{"compound": "AuCu3S2", "space_group": "R32", "system": "uniaxial [0001] strain of +4.5%", "method": "PBEsol", "hole mass (harmonic mean over directions) [m_e]": 1.578, "energy relative to the unstrained cell [meV/atom]": 5.964, "uniaxial stress, positive in tension [GPa]": 2.069}
{"compound": "ZnAg2SiO4", "space_group": "I-4", "method": "BEEF-vdW", "hole mass (harmonic mean over directions) [m_e]": 2.332, "median energy of the optical transitions [eV]": 7.710}
{"compound": "NbTiSrNaO6", "space_group": "F-43m", "method": "PBEsol", "remark": "doubtful", "hole mass (harmonic mean over directions) [m_e]": 1.389}
{"compound": "RbB3S5", "space_group": "P1", "system": "with the lattice vectors of KB3S5", "method": "HSE06", "remark": "doubtful", "hole mass (harmonic mean over directions) [m_e]": 2.749}
{"compound": "Zr3TiSe8", "space_group": "P-43m", "method": "r2SCAN", "remark": "doubtful", "hole mass (harmonic mean over directions) [m_e]": 0.504}
{"compound": "Bi2ZnCaBa", "space_group": "Cmc2_1", "method": "r2SCAN", "hole mass (harmonic mean over directions) [m_e]": 0.193}
{"compound": "ZnSr2O3", "space_group": "P-3m1", "method": "r2SCAN", "remark": "doubtful", "hole mass (harmonic mean over directions) [m_e]": 1.253}
{"compound": "AgLi3I4", "space_group": "Amm2", "method": "vdW-DF3-opt1", "hole mass (harmonic mean over directions) [m_e]": 0.828}
{"compound": "C4Br4S3", "space_group": "P-1", "system": "with the lattice vectors of C4Cl4S3", "method": "r2SCAN+D3(BJ)", "remark": "doubtful", "hole mass (harmonic mean over directions) [m_e]": 2.622}
{"compound": "InCuSi2O6", "space_group": "R3", "method": "r2SCAN", "remark": "doubtful", "hole mass (harmonic mean over directions) [m_e]": 4.494}
{"compound": "wurtzite cadmium telluride", "space_group": "P6_3mc", "method": "GLLB-SC", "hole mass (harmonic mean over directions) [m_e]": 0.243, "lab value": "CdTe (zincblende, F-43m): hole mass 0.66 m_e"}
{"compound": "ScMg2SbN4", "space_group": "Pmn2_1", "method": "r2SCAN", "remark": "doubtful", "hole mass (harmonic mean over directions) [m_e]": 1.869}
{"compound": "Cd5S4Se", "space_group": "R3m", "system": "+1% equibiaxial strain in (0001), other strain components zero", "method": "r2SCAN", "hole mass (harmonic mean over directions) [m_e]": 0.396, "energy relative to the unstrained cell [meV/atom]": 1.651, "mean in-plane stress, positive in tension [GPa]": 1.287}
{"compound": "HgZn3Se4", "space_group": "Fmm2", "system": "Amm2 site ordering", "method": "PBEsol+D3(BJ)", "hole mass (harmonic mean over directions) [m_e]": 0.147}
{"compound": "akimotoite (magnesium metasilicate)", "space_group": "R-3", "system": "uniaxial [1-100] strain of -4.5%, laterally clamped", "method": "PBEsol", "hole mass (harmonic mean over directions) [m_e]": 1.435, "energy relative to the unstrained cell [meV/atom]": 27.09, "uniaxial stress, positive in tension [GPa]": -22.04}
{"compound": "Hg2AuAg3O8", "space_group": "P-1", "system": "uniaxial [100] strain of +1%", "method": "PBEsol", "hole mass (harmonic mean over directions) [m_e]": 2.846, "energy relative to the unstrained cell [meV/atom]": 0.306, "uniaxial stress, positive in tension [GPa]": 0.900}
{"compound": "Zn3MgS3Te", "space_group": "P3m1", "method": "MS-B86bl", "hole mass (harmonic mean over directions) [m_e]": 0.311}
{"compound": "C3H7NO2S", "space_group": "P212121", "method": "r2SCAN+D3(BJ)-ATM", "remark": "doubtful", "hole mass (harmonic mean over directions) [m_e]": 8.917}
{"compound": "Y3Ga2N5", "space_group": "C2/m", "method": "PBEsol", "hole mass (harmonic mean over directions) [m_e]": 0.489}
{"compound": "lithium hexafluorogermanate", "space_group": "P321", "method": "r2SCAN", "remark": "doubtful", "hole mass (harmonic mean over directions) [m_e]": 5.633}
{"compound": "TaMg2N3", "space_group": "C2/c", "system": "uniaxial [010] strain of -0.75%", "method": "LDA", "hole mass (harmonic mean over directions) [m_e]": 0.599}
{"compound": "MoSeTe", "space_group": "Cm", "system": "-1.5% equibiaxial strain in (100)", "method": "LDA", "remark": "doubtful", "hole mass (harmonic mean over directions) [m_e]": 1.623}
{"compound": "Cu2LaNaI6", "space_group": "R-3", "method": "HSE06", "remark": "doubtful", "hole mass (harmonic mean over directions) [m_e]": 0.860}
{"compound": "P4SO6", "space_group": "P2_1/c", "method": "LDA", "hole mass (harmonic mean over directions) [m_e]": 1.057}